DFT results

When the breaking of the Si-N bond by HF2⁻(aq) in SiN_x modeled as the cluster Si(NH2)3-NH2 (4 further explicit waters, etchant at 1 mol/L, associative path) is calculated with r2SCAN-D4/SMD//B3LYP-D4 (remark: this method missed its lab check; ωB97M-V's Si-N barriers are far below those from measured etch rates), the Δ‡G at 25 °C (greatest increase from the reactants or any preceding local minimum) is 26.2 kJ mol⁻¹ and the log10 of the pseudo-first-order Eyring rate constant per bond in s⁻¹ at 25 °C and 1 mol/L etchant is 8.2.

We ran HSE on Re on Ga's site in β-Ga2O3 (C2/m) (charge +2, spin 1, on the Ga site with 6 O at a mean 2.00 Å, about C1 symmetry, nucleus: Ga with 4 O at 1.81 to 1.92 Å, 3.41 Å from the atom with the most spin) and found that its CQ(⁶⁹Ga) is 32.8 MHz, its quadrupolar asymmetry parameter ηQ is 0.15, its N↑ − N↓ in the atom's Voronoi cell is 0.008 electrons, its s-projected spin magnetization within the atom's PAW sphere is 0.003 electrons, its integrated p spin density inside the atomic PAW sphere is 0.006 electrons and its d-orbital spin population in the atom's PAW sphere is 0.001 electrons.

When ruthenium replacing silicon in 3C-silicon carbide (F-43m) (net spin 1 μB at charge +1 and 0 μB at charge 0) is calculated with HSE (remark: such energies were too low in their lab check), the vertical photoluminescence energy for electron capture at charge +1 is 1.20 eV, the vertical absorption energy for exciting an electron from the defect at charge 0 to the conduction band is 1.66 eV, the Eem^vert (h⁺ capture, initial q = 0) is 0.57 eV and the vertical photoionisation energy for hole release from charge state +1 is 1.03 eV.

We ran HSE06-D3(BJ)//r2SCAN+rVV10 on the reaction La-O-H* + LaCp3 → La-O-La(C5H5)2* + CpH (next cycle's ligand exchange; following O-H* + LaCp3 → O-La(C5H5)2* + CpH and then O-La(C5H5)2* + H2O → O-La(C5H5)(OH)* + CpH and then O-La(C5H5)(OH)* + H2O → O-La(OH)2* + CpH; the grafted La is bonded to two O and two OH of the surface) on (101) surface of α-cristobalite SiO2 with 4.9 Q³ silanols per nm² (1.63 nm² cell) (remark: the reference surface relaxed to a lower form; the starting fragment isn't quite the equation's) and found that its position of the reacted slab's lowest empty electronic state relative to E_vac after release of any product gas is -1.28 eV.

When Zn on Si's site in zinc-blende SiGe (F-43m) (an ordered alloy, charge 0, spin 1, about C3v symmetry, nucleus: Si with 4 Ge at 2.40 Å, 6.04 Å from the atom with the most spin, mean of 6 alike) is calculated with r2SCAN on HSE06 geometries (remark: probably depends on the cell's size; the isotropic part lacks core polarization), the A_iso(²⁹Si) is -2.17 MHz and the axial spin-dipolar term b of the ²⁹Si A-tensor (A∥ = a_iso + 2b) is -1.04 MHz.

When S on N's site next to a vacancy of B in BN (F-43m) (charge -2, atom: S with 3 B at 1.79 Å, part of the defect) is calculated with r2SCAN ΔSCF (remark: such values missed their lab check, which had only other elements), the ΔEB(S 2p) relative to S_N (q = +1) is -3.86 eV, the initial-state contribution to the S 2p core-level shift relative to substitutional S on the N site in charge state +1 is -3.92 eV and the core-hole screening contribution to the S 2p binding-energy shift with respect to substitutional S_N with charge +1 is 0.06 eV.

When anatase TiO2 with 3 Ta for Ti and 1 Li for Ti in 16 formula units (lowest arrangement found, stress-free, space group Pmm2) is calculated with r2SCAN+rVV10 (remark: not checked against measurements), the Ta effective coordination number is 5.8, the maximum Ta displacement from the ideal position is 0.07 Å, the mean distance between lithium and its coordinating neighbours is 2.037 Å, the minimum bond length around Li is 1.952 Å, the Li effective coordination number is 5.6 and the maximum Li displacement from the ideal position is 0.09 Å.

We ran ωB97M-V/SMD//B3LYP-D4 on water attack on Si(SiH3)3-H (a cluster analogue of silicon) with Si–H bond rupture in aqueous media (2 further explicit waters, in pure water, direct path with no adduct) (remark: this method missed its lab check) and found that its reactant-complex free energy at 25 °C, referenced to the free reactants is 25.1 kJ mol⁻¹, its ΔG‡ vs. separated reactants (Si–O formation, Si–H cleavage, 3 H transfers, 25 °C) is 157.8 kJ mol⁻¹ and its Gibbs free energy change from the separated reactants to the product complex at 25 °C is -19.2 kJ mol⁻¹.